* Y3Fe4Ga4 (space group I-43m), (001) surface, 3.6 Å film: HSE12 calculated energy band gap 0.00 eV